Simulation summary

Task: estimate the DFT-HSE06 result for Li2ReBr5Cl [P1] (remark: not the ground state; doubtful: it includes the strain energy of another functional's geometry).
Answer: energy relative to the composition-weighted average of Li2ReCl6 and Li2ReBr6 in their R-3 forms 1.756 meV atom⁻¹